Simulation summary

* BaHfAsPO8 (space group Cm, No. 8), +2.4% (100) biaxial strain, out-of-plane dimension fixed: mBJ (remark: doubtful) electron band mass 1.34 mₑ
* SbSe2 (space group C2/m, No. 12): rVV10 electron band mass 0.27 mₑ
* C6Br6 (space group P21/c, No. 14), +1.5% (100) biaxial strain: rVV10 electron band mass 0.54 mₑ
* CaCu2O2 (space group I41/amd, No. 141): optB88-vdW electron band mass 0.24 mₑ
* C5H13Cl3N2Cd (space group P21, No. 4), constrained to the C5H13Cl3N2Zn lattice: optB88-vdW electron band mass 1.38 mₑ
* CaCu2Te2 (space group P-3m1, No. 164): LDA+U electron band mass 0.40 mₑ
* Si (space group C2/m, No. 12), +1.2% (010) biaxial strain: DFT (PBEsol) (remark: doubtful: the k-points may have missed a band edge, or a crossing of bands) electron band mass 0.30 mₑ [lab value: unstrained Si (phase not stated): electron mass 0.19 m_e (light electrons (smaller of two masses))]
* C4H8N3O4P (space group P1, No. 1), external pressure of 4.5 GPa: DFT (LDA) (remark: doubtful) electron band mass 1.99 mₑ